cubic osmium silicide OsSi (Pm3̄m, no. 221), freestanding (111) thin film (t = 1.1 nm), 13 atomic layers thick, Si-terminated top and bottom, current in the [101̄] direction at 300 K by PBEsol on rescaled r2SCAN geometries (remark: not checked against measurements) → ballistic conductance per unit width 8.74 G₀/nm, ballistic Landauer conductance per cross-sectional area G/A 0.614 ×10¹⁵ S/m², ballistic conductance per unit area relative to bulk 1.31, conductivity relative to bulk at the same constant relaxation time 0.913